Calculated properties

Mo/o-Hf0.5Zr0.5O2/Mo stack in short circuit ((001)-oriented Pca2_1 film, (110)-oriented metal), t = 8 cation layers, ordered alloy, εxx = εyy = -2%, bcc Mo strained to film, monodomain, abrupt interfaces, P = 0 for cubic fluorite by LDA on r2SCAN+rVV10 geometries (remark: the same calculation in r2SCAN+rVV10 missed its lab check; includes any change in the interface's bonding) -> change in electron Schottky barrier height on polarization reversal (P away from minus toward the electrode) -0.07 eV